Pt2GaSe5F in Cmc2_1, no. 36 by r2SCAN+rVV10 => E_form -0.83 eV/atom
Zn4BeO5 in Pna2_1, no. 33 by r2SCAN => E_form -1.88 eV/atom
BeB2O4 in R-3, no. 148 by r2SCAN => E_form -2.71 eV/atom
Ag6O(SeO4)2 in Fm-3m, no spin by HSE06 => E_form -0.37 eV/atom
ZnCoSe2 in P-4m2 by r2SCAN+rVV10 => E_form -0.54 eV/atom
Ba3GaTiN4 in C2, no. 5 by r2SCAN => E_form -1.04 eV/atom
WSe5 in P1, no. 1 by r2SCAN+rVV10 => E_form -0.28 eV/atom
Zn3WO6 in P6_3/mcm, no. 193 by r2SCAN => E_form -1.61 eV/atom
Cu5InTe4 in Cm by r2SCAN+rVV10 => E_form -0.13 eV/atom
NbO2F in I-4 by r2SCAN => E_form -3.06 eV/atom
Al2Ge in P-4m2, no. 115 by r2SCAN => E_form 0.21 eV/atom
Sr2RhO5 in P2_12_12_1, no. 19 by r2SCAN => E_form -1.94 eV/atom